Simulation summary

Ga<sub>2</sub>CuAgO<sub>4</sub> [P-6m2, hexagonal] was studied in LDA+U, where its atomic volume equals 11.0 Å3/atom.

Within MS1, Sn3S [R-3c] is found to have an atomic volume of 25.7 Å3/atom.

Within PET-OMat-S (machine-learned potential), ZnRu<sub>3</sub> [I4/mmm, tetragonal] is found to have an atomic volume of 13.8 Å3/atom.

Sc<sub>4</sub>NS<sub>3</sub> [Cmmm, orthorhombic] was studied in DFT-PBEsol, where its D(E) averaged from about 0.2 eV below to about 0.2 eV above E<sub>F</sub> equals 0.359 states/eV per atom, its isotropic shear modulus μ (Hill approximation) equals 82.31 GPa, its Hill-averaged Young's modulus equals 201.8 GPa, its Poisson's ratio (Voigt–Reuss–Hill average) equals 0.226, its longitudinal sound velocity v<sub>l</sub> (polycrystalline) equals 7.762 km/s and its transverse sound velocity v<sub>t</sub> of the polycrystalline aggregate equals 4.618 km/s.

Within DFT-HSE06, SnRu<sub>2</sub>Ba [R-3m, rhombohedral] is found to have a net spin moment of 0.38 μB per atom.

CaCl<sub>2</sub> [Fm-3m, cubic] was studied in r²SCAN+D3(BJ) (remark: doubtful: it includes the strain energy of another functional's geometry), where its E<sub>f</sub> equals -2.76 eV/atom. When CaCl2 (hydrophilite, Pnnm) is measured, the formation enthalpy is -795.8 kJ/mol (298.15 K).

Within DFT-r2SCAN, LiLaSTe [R-3m, rhombohedral] is found to have a total (electronic + ionic) dielectric constant of 12.9.

Within DFT-PBEsol, ordered Fe<sub>3</sub>Sn<sub>0.5</sub>Ge<sub>0.5</sub> [P4/mmm, tetragonal] (using the Fe<sub>6</sub>GaGe cell parameters) is found to have a D(E) averaged from about 0.2 eV below to about 0.2 eV above E<sub>F</sub> of 0.811 states/eV per atom, a spin polarisation in the vicinity of the Fermi level of -66.54 % and a largest atomic spin magnetic moment of 2.152 μ_B.

Within SOGGA, Zr2N [R-3m] is found to have an atomic volume of 15.8 Å3/atom.

CuRhZrMg [F-43m, cubic] was studied in DFT (LDA), where its E<sub>f</sub> equals -0.42 eV/atom.

Within AM05, Ga<sub>2</sub>Ni<sub>4</sub>LaY [P-6m2, hexagonal] is found to have a D(E) averaged from about 0.2 eV below to about 0.2 eV above E<sub>F</sub> of 0.613 states/eV per atom.

Within DFT-HSE06, ordered CsAuZnTe<sub>0.5</sub>Se<sub>1.5</sub> [Cm, monoclinic] is found to have an atomic volume of 31.7 Å3/atom.

Within EAM (force field), Cu<sub>4</sub>CoFeTa<sub>2</sub> [Cmmm, orthorhombic] is found to have an atomic volume of 12.6 Å3/atom.

Within DFT (LDA), GaCdCaSr [F-43m, cubic] is found to have an atomic volume of 26.2 Å3/atom.

InRhZr<sub>4</sub> [P4/mmm, tetragonal] was studied in vdW-DF3-opt2, where its E<sub>f</sub> equals -0.40 eV/atom.

Within MACE-MPA-0 (machine-learned potential), SrBa<sub>2</sub>S<sub>3</sub> [P-3m1, trigonal] is found to have an isotropic shear modulus μ (Hill approximation) of 27.11 GPa, a Hill-averaged Young's modulus of 67.50 GPa, a C<sub>11</sub> of 78.01 GPa, a C<sub>12</sub> of 24.91 GPa, a C<sub>13</sub> of 29.36 GPa and a C<sub>33</sub> of 73.81 GPa.